First-principles data

## (101) surface of α-cristobalite SiO2 bearing 2.4 trimethylsiloxy and 2.4 OH groups per square nanometer, N atom (in a molecule with no bond to the surface; bonded to H, C and N; donating an H bond to O) of intact adsorbed 1,2,4-triazole, coverage 0.61 per nm²
HSE06 ΔSCF on r²SCAN+rVV10 geometries results
remark: not checked against measurements; one of several forms of this termination
core-level N 1s binding-energy shift (relative to N bonded to H, C and N in gaseous triazole): -1.40 eV

## bare Rh(111) surface, recoil ejection of Rh from the surface, kick along the outward normal to the Rh atom, which has 9 Rh-Rh bonds to the surface and is outermost, 0.75 nm² cell at 0 K, one trajectory after a recoil of 7.48 eV
r²SCAN molecular dynamics results
kinetic energy of the Rh along the normal (at 15 fs): 6.81 eV
kinetic energy of the Rh along the normal (at 30.61 fs): 5.78 eV
kinetic energy of the Rh along the normal (at 44.8 fs): 4.75 eV
kinetic energy of the Rh along the normal (at 64.11 fs): 3.43 eV
kinetic energy of the Rh along the normal (at 83.07 fs): 2.45 eV
kinetic energy of the Rh along the normal (at 110.9 fs): 1.51 eV

## non-crystalline In-Ga oxide of metal composition In:Ga = 1:2, Ga atom (bonded to 4 O; 3.87 Å from the defect) at interstitial H (charge -1; as a hydroxyl; nearest metals Ga at 2.4 Å, In at 2.8 Å, Ga at 2.9 Å, Ga at 3.1 Å and Ga at 3.4 Å)
DFT-r2SCAN results
remark: not checked against measurements; a learned potential made the glass; metals trap two of the electrons, and in HSE06 such forms are almost never as stable as charge +1; without the cell's charged background, about 0.2 eV higher per unit of positive charge; with the core hole its sign may differ
initial-state Ga 1s binding-energy shift (relative to its element's mean in the defect-free film): 0.29 eV
initial-state Ga 1s binding-energy shift (relative to the same atom without the defect): 0.14 eV

## c-BP, palladium interstitial (Pd_{i}), with the pure elements as reservoirs
rev-vdW-DF2 with HSE06 band edges results
remark: a lower state may be missing; not checked against measurements
formation energy with Fermi level in mid gap: 5.59 eV
most stable charge with Fermi level in mid gap: 0.00 e

## diamond cubic Si (Fd-3m, cubic), complex of substitutional arsenic and substitutional zinc (As_{Si}–Zn_{Si}), net spin 1 μB at charge 0 and 0 μB at charge -1
DFT-r2SCAN results
remark: less sure for a partly filled level; depends on the cell's size; such values missed their lab check
relaxation energy (charge 0, from the geometry of charge -1): 0.03 eV
Huang Rhys factor (charge 0, from the geometry of charge -1): 1.2
effective phonon energy (charge 0, along the 0/-1 configuration coordinate): 26 meV
relaxation energy (charge -1, from the geometry of charge 0): 0.04 eV
Huang Rhys factor (charge -1, from the geometry of charge 0): 1.4
effective phonon energy (charge -1, along the 0/-1 configuration coordinate): 29 meV

## beta-Ga2O3 (C2/m), Re on Ga's site, on the Ga site with 6 O neighbours at a mean 2.00 Å, net spin 2 μB at charge +2 and 3 μB at charge +1
DFT-r2SCAN results
remark: the host also self-traps holes; such barriers missed their lab check, and real ones can be far lower
Marcus capture barrier (hole capture at charge +1): 0.02 eV

## HfO2(-111) (monoclinic phase, bare surface), ligand transfer O* + Hacnac → O-H* + acnac* (acnac = 4-iminopent-2-en-2-olate), which hands acnac to a top Hf atom (originally bonded to 6 O), 1.31 nm² cell
rev-vdW-DF2//r²SCAN+rVV10 results
remark: not checked against measurements
adsorption energy before reaction (negative if bound): -1.87 eV
reaction energy (from the separated reactants to the product): -1.84 eV
reaction energy (from the separated reactants to the product, in the surface's lowest form found): -2.13 eV

## the reaction Co(CO)3(NO)* → Co(CO)3* + NO* on Co/Si-terminated CoSi2(110)
harmonic transition-state theory on RPBE//rev-vdW-DF2 results
remark: the saddle has no imaginary mode on a rigid slab; it probably has a faster way to split
log10 of the backward rate constant in s⁻¹ (300 °C, per site at unit coverages): 4.5
log10 of the reaction probability per collision from the gas (300 °C): 0.0

## V_O in a-Sn-Zn-O (Sn:Zn = 1:2), mean over 6 sites with 2 Sn + 1 Zn around the O site, Fermi level at the conduction band minimum, against ½O2
DFT-HSE06 results
remark: a learned potential made the glass; not checked against measurements; some of its traps are shallow in r2SCAN, and may ionise in a larger cell
formation energy (charge 0): 3.18 eV

## beta-Si3N4 (P63/m, hexagonal), complex of silicon-site boron and silicon-site germanium (B_{Si}–Ge_{Si}), charge 0, spin 1/2, about Cs symmetry, nucleus: Si with 4 N at 1.72 to 1.74 Å, 3.5 Å from the atom with the most spin, mean of 2 alike
DD-PBE0 on HSE06 geometries results
net spin on the atom (in its Voronoi cell): 0.000 electrons

## CHCHCO* → C2H2* + CO* on Ir(100)
rev-vdW-DF2 results
remark: not checked against measurements
reaction energy (each species adsorbed separately): -1.49 eV

## amorphous In-Ga-Zn-O (In:Ga:Zn = 5:1:6), H atom (neighbours Ga at 1.68 Å (which has 4 O), In at 2.17 Å (4 O); nearest O at 2.59 and 2.62 Å) at an O vacancy holding two H (charge +2; as one H on metal and a hydroxyl; the missing O was bonded to 2 In and 1 Ga; nearest metals Ga at 1.8 Å, In at 2.3 Å, In at 2.4 Å, Zn at 3.4 Å and Zn at 3.7 Å)
HSE06 on r²SCAN geometries results
remark: such values missed their lab check, which had only other elements; a learned potential made the glass
quadrupole coupling C_Q of ²H: 0.063 MHz
field-gradient asymmetry η: 0.20

## Ru(0001) covered by a quarter monolayer of hcp-hollow O in a (2×2) structure, band of the symmetric W-F stretch of F bonded to Ru and W (one mode per cell) at the reacting site after the step WF6 → WF5* + F*, 1.0 nm² cell
rev-vdW-DF2 results
remark: the product may have lower forms
mean length of the stretching bonds: 1.973 Å

## ordered Hf0.5Zr0.5O2 (Cmmm, orthorhombic), oxygen-site selenium (Se_{O}), on the 4j site with 2 Hf + 1 Zr neighbours at a mean 2.10 Å
DFT-r2SCAN results
Bader charge of the Se atom (defect charge +6): 2.09 e
Bader charge of the Se atom (defect charge +4): 1.04 e
Bader charge of the Se atom (defect charge 0): -1.08 e

## H3O⁺-assisted hydrolysis of Zr(OH)3–OZr(OH)3 (a cluster mimicking ZrO2) at the Zr–O bond in water, 3 further explicit waters, etchant at 1 mol/L, hydrolysis
ωB97M-V/C-PCM//B3LYP-D4 results
remark: this method missed its lab check; the metal has fewer neighbors than in many solids, so may react far more easily than its film; the metal may hold too few waters; ωB97M-V's barriers on metals are below measured ones; forms with a further bridge, which can be much lower, were left out
Gibbs energy barrier at 25 °C (largest rise from the reactants or any minimum reached first): 58.9 kJ/mol
log10 of the Eyring rate per bond in s⁻¹ (25 °C, 1 mol/L of etchant): 2.5

## Mo (Im-3m, cubic), pair of substitutional Ti and Cl atoms on the Mo sublattice, 108-site supercell, 4.15 Å apart, on lattice sites 4.46 Å apart, sharing 2 host neighbours
PBEsol on rescaled r²SCAN geometries results
remark: the same calculation in r2SCAN missed its lab check on indium's pairs in Cu and Ag
binding energy (positive if they attract): 0.007 eV